Simulation summary

tetragonal hafnium zirconium nitride (HfZr4N5) (No. 87), (001) surface plane by DFT-r2SCAN (remark: on (001), C next to Hf, H to Hf and N) → energy barrier for CH4 dissociation from the molecularly adsorbed state (r²SCAN) 1.29 eV, dissociative adsorption barrier of gas-phase CH4 (r2SCAN) 1.143 eV, TS energy for CH4 bond scission calculated with the r2SCAN meta-GGA 1.14 eV
tetragonal Ti5Ru intermetallic (No. 123), (001) surface plane by DFT-r2SCAN (remark: on the first side of (001), next to Ti) → energy barrier for CH4 dissociation from the molecularly adsorbed state (r²SCAN) 0.53 eV, dissociative adsorption barrier of gas-phase CH4 (r2SCAN) 0.429 eV, adsorption energy ΔE_ads of CH4 dissociated into neighboring fragments, calculated with r2SCAN -0.88 eV, TS energy for CH4 bond scission calculated with the r2SCAN meta-GGA 0.43 eV
monoclinic Cu3AsSe3S (010) (No. 8) by DFT-r2SCAN (remark: on (010), nearest to Se) → energy barrier for CH4 dissociation from the molecularly adsorbed state (r²SCAN) 2.01 eV, dissociative adsorption barrier of gas-phase CH4 (r2SCAN) 1.932 eV, TS energy for CH4 bond scission calculated with the r2SCAN meta-GGA 1.93 eV
orthorhombic BaIrIn4 intermetallic (No. 51), (001) surface plane by DFT-r2SCAN (remark: on (001), C next to Ba, H to Ba and In) → energy barrier for CH4 dissociation from the molecularly adsorbed state (r²SCAN) 1.34 eV, dissociative adsorption barrier of gas-phase CH4 (r2SCAN) 1.207 eV, TS energy for CH4 bond scission calculated with the r2SCAN meta-GGA 1.21 eV
cubic indium aluminum arsenide (In3AlAs4) (No. 215), (100) surface plane by DFT-r2SCAN (remark: on (100), C next to In, H to As) → energy barrier for CH4 dissociation from the molecularly adsorbed state (r²SCAN) 1.97 eV, dissociative adsorption barrier of gas-phase CH4 (r2SCAN) 1.897 eV, adsorption energy ΔE_ads of CH4 dissociated into neighboring fragments, calculated with r2SCAN 0.44 eV, TS energy for CH4 bond scission calculated with the r2SCAN meta-GGA 1.90 eV
monoclinic CuGaTeS (010) (No. 9) by DFT-r2SCAN (remark: on (010), C next to Ga, H to Ga and S) → energy barrier for CH4 dissociation from the molecularly adsorbed state (r²SCAN) 1.91 eV, dissociative adsorption barrier of gas-phase CH4 (r2SCAN) 1.83 eV, TS energy for CH4 bond scission calculated with the r2SCAN meta-GGA 1.83 eV
tetragonal Ga2TeS2 (110) (No. 109) by DFT-r2SCAN (remark: on (110), C next to Ga, H to Ga and S) → energy barrier for CH4 dissociation from the molecularly adsorbed state (r²SCAN) 1.48 eV, dissociative adsorption barrier of gas-phase CH4 (r2SCAN) 1.382 eV, TS energy for CH4 bond scission calculated with the r2SCAN meta-GGA 1.38 eV
orthorhombic strontium aluminum arsenide (Sr3AlAs3) (No. 64), (001) surface plane by DFT-r2SCAN (remark: on (001), C next to Sr, H to As and Sr) → energy barrier for CH4 dissociation from the molecularly adsorbed state (r²SCAN) 1.52 eV, dissociative adsorption barrier of gas-phase CH4 (r2SCAN) 1.362 eV, adsorption energy ΔE_ads of CH4 dissociated into neighboring fragments, calculated with r2SCAN 1.34 eV, TS energy for CH4 bond scission calculated with the r2SCAN meta-GGA 1.36 eV